First-principles data

(101) face of alpha-cristobalite SiO2 carrying 4.9 hydroxyls per square nanometre as single silanols, C atom (in C6H16MoN3; bonded to N and 3 C) of the adsorbed product of the step O-Mo(NtBu)2(NMe2)* → O-Mo(NtBu)(NMe2)(NH)* + Me2C=CH2 (earlier: Mo(NtBu)2(NMe2)2 binds at O-H and loses NMe2 as HNMe2), coverage 0.61 per nm²
functional: r²SCAN on r²SCAN+rVV10 geometries
remark: the product may have lower forms
Bader charge of C (ground state): 0.44 e
Bader charge of C (with the core hole, counting its charge): -0.67 e
adsorbate's gain of Bader electrons with the core hole (which overstates the charge transfer): 0.11